Computed values

Calculations on negative charge carriers (e⁻) in monoclinic Ba<sub>2</sub>BiSbO<sub>6</sub> with HSE06 with spin–orbit coupling yield a maximum power factor divided by relaxation time at 300 K of 9.7 ×10¹⁰ W/(m K² s), a maximum power factor divided by relaxation time at 600 K of 32 ×10¹⁰ W/(m K² s) and a maximum power factor divided by relaxation time at 900 K of 54 ×10¹⁰ W/(m K² s).
Calculations on CuRhF6 in R-3 with DFT-r2SCAN yield an atomic volume of 11.4 Å³/atom.
With HSE06 with spin–orbit coupling, we obtain for hole carriers in hexagonal yttrium indate in P6<sub>3</sub>cm a thermopower at 300 K for a doping level of 1e+18 cm⁻³ of 728 μV K⁻¹, a thermopower at 300 K for a doping level of 1e+19 cm⁻³ of 530 μV K⁻¹, a thermopower at 300 K for a doping level of 1e+20 cm⁻³ of 334 μV K⁻¹ and a thermopower at 300 K for a doping level of 1e+21 cm⁻³ of 157 μV K⁻¹.
With r²SCAN with spin–orbit coupling, we obtain for negative charge carriers (e⁻) in AgBiIn<sub>4</sub>S<sub>8</sub> in R3m (remark: The undoped crystal's own electrons and holes change the coefficient by 10 μV/K or more up to 10¹⁹ per cm³ at 600 K and up to 10¹⁹ at 900 K, and the second set's often at heavier doping and lower temperature too. Those values hang on the gap, and on giving electrons and holes the same relaxation time. r2SCAN usually makes a gap too narrow. HSE06 gives these bands a gap of 0.66 eV) a thermopower at 300 K for a doping level of 1e+18 cm⁻³ of -309 μV K⁻¹, a thermopower at 300 K for a doping level of 1e+19 cm⁻³ of -131 μV K⁻¹ and a thermopower at 300 K for a doping level of 1e+20 cm⁻³ of -31 μV K⁻¹.
With r²SCAN and r²SCAN+rVV10, we obtain for Mg<sub>2</sub>Cd<sub>2</sub>TeSe<sub>3</sub> in C2 a highest polar LO phonon frequency of 313 cm^-1.
With DFT-r2SCAN, we obtain for Zn<sub>3</sub>BeO<sub>4</sub> in Pmn2<sub>1</sub> a CBM shift per unit temperature at 300 K excluding lattice expansion of -0.18 meV/K, a CBM ZPR (fixed lattice) of -117 meV and a conduction band edge shift at 300 K (fixed lattice) of -146 meV.
Calculations on SrCaAl<sub>2</sub>Si<sub>2</sub>N<sub>6</sub> in P1 with DFT-r2SCAN yield a ν of the strongest IR band of 724 cm^-1, an intensity of the strongest IR band of 1580 km/mol, a total infrared intensity of 13698 km/mol and a highest polar LO phonon frequency of 1043 cm^-1.
With r²SCAN+U, we obtain for La<sub>4</sub>FeO<sub>8</sub> in Cmmm (remark: has imaginary modes) a maximum imaginary frequency in the phonon spectrum (given as negative) of -109 cm^-1, a phonon cut-off frequency ν<sub>max</sub> of 746 cm^-1 and a highest zone-centre LO frequency of 725 cm^-1.
With r²SCAN+rVV10, we obtain for oxammite ((NH<sub>4</sub>)<sub>2</sub>C<sub>2</sub>O<sub>4</sub>·H<sub>2</sub>O) a carbon phonon band centre of 952 cm^-1, a hydrogen phonon band centre of 1734 cm^-1, an oxygen phonon band centre of 456 cm^-1 and a nitrogen phonon band centre of 628 cm^-1.
Calculations on electrons in AcOCl in P4/nmm with r²SCAN with spin–orbit coupling yield a thermopower at 900 K for a doping level of 1e+18 cm⁻³ of -557 μV K⁻¹, a thermopower at 900 K for a doping level of 1e+19 cm⁻³ of -360 μV K⁻¹ and a thermopower at 900 K for a doping level of 1e+20 cm⁻³ of -174 μV K⁻¹.
Calculations on Bi<sub>12</sub>FeO<sub>20</sub> in I222 with r²SCAN+U (remark: without LO-TO splitting) yield a highest Γ-point phonon frequency of 635 cm^-1.
Calculations on Cu<sub>2</sub>V<sub>6</sub>O<sub>15</sub> in P-1 with r²SCAN+U (remark: has imaginary modes; may be too low, without LO-TO splitting) yield a phonon cut-off frequency ν<sub>max</sub> of 995 cm^-1.